Calculated properties

Ge at the Rh(111)/TiN(111) coincidence interface with Ti-terminated TiN, substituting on the most compressed Rh site, one solute atom per 1.00 nm², matched at 16:13 surface cells, rotated by 13.9°, TiN strained by -0.4% and -0.4% | DFT-r2SCAN (remark: not checked against measurements; an idealized interface, with no sites tried inside the TiN) | impurity segregation energy with respect to the substitutional position in bulk Rh (negative = attractive) 0.03 eV
Pt at the Σ5 (210)[001] symmetric tilt grain boundary in fcc Rh, substituting for Rh 3.7 Å from the boundary plane, one solute atom per 0.81 nm² | DFT-r2SCAN (remark: this method missed its lab check) | impurity segregation energy with respect to the substitutional position in bulk Rh (negative = attractive) 0.00 eV
Sn at the Rh/TaN coincidence phase boundary, (111) plane of Rh against the Ta-terminated (0001) plane of WC-type TaN, substituting on the most open Rh site, one solute atom per 1.00 nm², matched at 16:13 surface cells, rotated by 13.9°, TaN strained by 1.5% and 1.5% | DFT-r2SCAN (remark: not checked against measurements; an idealized interface, with no sites tried inside the TaN) | impurity segregation energy with respect to the substitutional position in bulk Rh (negative = attractive) 0.81 eV